Crystal  Symmetry  Method  Result
Ta6Cr5Ru  No. 71  r2SCAN meta-GGA  net spin moment 0.26 μB/atom
TlAgZrCl6  No. 163  r2SCAN + spin-orbit coupling  energy separation of the spin-split valence bands 0.00 meV; linear spin-splitting coefficient for holes 0.00 eV Å; spin splitting ΔCB 0.00 meV; linear spin-splitting coefficient of the conduction band 0.00 eV Å
Sr8AuN4  No. 166  r2SCAN+rVV10  Fermi-level DOS including spin-orbit effects 0.25 per eV per atom
TaRuRhGa  No. 119  r2SCAN meta-GGA  E_form -0.63 eV/atom